We ran DFT-PBEsol on PuTl3 [Pm-3m] and found that its volume is 26 Å^3/atom.